Calculations on a neutral Bi vacancy in ZrCoBi [F-43m] (24-atom cell, from the pure elements) with AM05 (remark: doubtful: it includes the strain energy of another functional's geometry) yield a defect formation energy of 5.2 eV.